## CoTaSi (#62)
DFT (r2SCAN) results
density: 11.38 g/cm³
energy above competing phases: -119 meV/atom
cohesive energy: 6.46 eV/atom
states at Fermi level: 0.22 per eV per atom